Crystal; Symmetry; Case; Functional; Remark; Result
α-cristobalite SiO2(101) surface with 4.9 single silanol groups per nm²; -; "C atom (in C12H34N4Zr; bonded to 3 H and N; C-N 1.45 Å) of reacted Zr(NEtMe)4 (turned into C12H34N4Zr (with H2 from the slab, on O)), coverage 0.61 per nm²"; HSE06 ΔSCF on r²SCAN+rVV10 geometries; "its lab check passed, but had no case like this; other products may be lower"; C 1s XPS peak position on a binding-energy scale zeroed at the adsorbate-free surface's vacuum level and calibrated with one measured line 292.01 eV
GaInO4Zn; No. 10; Li-on-Zn substitution (Li_Zn), Ga and Zn ordered in rows, charge 0, spin 1/2, about C1 symmetry, nucleus: Zn with 4 O at 1.97 to 2.03 Å, 2.03 Å from the atom with the most spin; DFT-HSE06; -; "zinc-67 nuclear quadrupole coupling constant (NQCC) 13.4 MHz; quadrupole asymmetry parameter 0.41; spin density integrated over the atom's Voronoi cell -0.001 electrons; atomic s spin population ρ_s (PAW sphere) -0.004 electrons; PAW-sphere p spin population of the atom -0.005 electrons; d-projected spin magnetization within the atom's PAW sphere 0.007 electrons"